Simulation summary

Within HSE06, a (001)-oriented surface of La(H₂PO₂)₃ (lanthanum hypophosphite) (P1̄) (H₂P termination above O, from the bulk band edges) is found to have an EA of 0.58 eV.